Computed values

According to PBEsol, Li7TaO6 (R3) (+1.5% shear strain between [11-20] and [1-100]) (remark: doubtful) has a conduction-band effective mass of 2.43 m_0.

According to PBEsol, tetragonal Co₂Rh₃Al₃ (P4/mmm, #123) has a mean atomic volume of 12.6 Å3/atom.